crystal	case	method	remark	result
isolated neutral Ti–Rh atom pair	pair energy minus the sum of the isolated-atom energies, lowest state found	scalar-relativistic CCSD(T)	not checked against measurements	interaction energy (0.7 Å apart) 532.1 eV; interaction energy (0.8 Å apart) 299.4 eV; interaction energy (0.9 Å apart) 173.4 eV; interaction energy (1 Å apart) 102.2 eV; interaction energy (1.1 Å apart) 59.98 eV; interaction energy (1.2 Å apart) 34.09 eV
gas-phase dissociative electron attachment e⁻ + B(vinyl) → B + C2H3⁻	-	PBE0-D3(BJ)//ωB97X-D3(BJ)	not checked against measurements	thermochemical threshold energy at 0 K 3.69 eV
isolated neutral Pt–Pb atom pair	lowest state found, positive when the dipole vector (− to +) points toward Pb	scalar-relativistic r²SCAN	-	dipole moment (1 Å apart) 1.21 D; dipole moment (1.1 Å apart) 0.82 D; dipole moment (1.2 Å apart) 1.04 D; dipole moment (1.3 Å apart) 1.06 D; dipole moment (1.4 Å apart) 1.18 D; dipole moment (1.5 Å apart) 1.18 D
amorphous gallium-zinc oxide (2:1 Ga:Zn)	O atom (bonded to 2 Ga and 1 Zn at 1.87 to 2.08 Å) (the lower in coupling of 2 such), non-defective cell, melt-quench realization 1	HSE06 on r²SCAN geometries	such values missed their lab check; a learned potential made the glass	quadrupole coupling C_Q of ¹⁷O 3.80 MHz